Computed values

An O atom (bonded to 1 In and 2 Zn at 1.87 to 2.02 Å) in a-InGaZnO₄ at a low density of 5.24 g/cm³ (quenched, defect-free, sample ID 7) was studied in LAK on r2SCAN geometries (remark: such values missed their lab check; a learned potential made the glass), where its ¹⁷O quadrupolar coupling constant C_Q equals 4.34 MHz.